Computed values

Within r²SCAN, the PdPt4SnP(112) surface [P4/mmm] is found to have a WF of 5.04 eV.
The (101) surface of CrSi2 [I4/mmm] (no spin) was studied in PBE, where its WF equals 4.92 eV. Experiment gives CrSi2 (P6222) a work function of 3.78 eV.
the L12 TiIr3(111) surface [Pm-3m] was studied in PBE, where its WF equals 4.99 eV.
the Cs2Ta3SnSb4(0001) surface [R-3m] was studied in r2SCAN+rVV10, where its WF equals 1.43 eV.
Within r²SCAN, the (012) surface of WNiP [Pnma] (no spin) is found to have a WF of 4.64 eV.
Within r²SCAN, the (001) surface of BaPaRhIr [P21/m] is found to have a WF of 1.71 eV.
The (001) surface of Ba5LaBi3 [Fmmm] was studied in PBE, where its WF equals 1.77 eV.
the nickel disulfide(100) surface [Fd-3m] (no spin) was studied in r2SCAN+rVV10, where its WF equals 5.10 eV.
Within r²SCAN, the (131) surface of TbNiSi2 [Cmcm] (no spin) is found to have a WF of 4.04 eV.
Within r²SCAN, the Ca3Pd4Si4(001) surface [I4/mmm] is found to have a WF of 2.50 eV.
the NaCl-type tin arsenide(110) surface was studied in r²SCAN, where its WF equals 4.62 eV.
Within PBE, the Ba3Ga2Al6(001) surface [I4/mmm] is found to have a WF of 2.08 eV.
The (010) surface of LaTc4Si2 [Cmmm] (another cut) was studied in PBE, where its WF equals 2.14 eV.
Within r²SCAN, the BaNiSi(100) surface [Pnma] (no spin) is found to have a WF of 2.74 eV.
Within r²SCAN, the Th2VN3(011) surface [Immm] is found to have a WF of 2.94 eV.
Within r2SCAN+rVV10, the CsHf2P3(0001) surface [P-3m1] is found to have a WF of 1.50 eV.
the CaRhSi(100) surface [P21/c] was studied in r²SCAN, where its WF equals 2.69 eV.
the YIn3Te4(110) surface [Pm-3m] was studied in r2SCAN+rVV10, where its WF equals 4.39 eV.
Within r2SCAN+rVV10, the CsCl-type YRh(110) surface is found to have a WF of 3.69 eV.
the Pr2MgNi2(201) surface [P4/mbm] (no spin) was studied in r²SCAN, where its WF equals 3.01 eV.
Within r2SCAN+rVV10, the D022-TiGa3(112) surface is found to have a WF of 4.21 eV.
Within PBE, the Pd2ZnH2(114) surface [I4/mmm] is found to have a WF of 4.46 eV.
The (110) surface of half-Heusler MgCuSb [F-43m] was studied in r²SCAN, where its WF equals 3.93 eV.
Within r2SCAN+rVV10, the NiRhP(100) surface [P4/nmm] (no spin) is found to have a WF of 5.07 eV.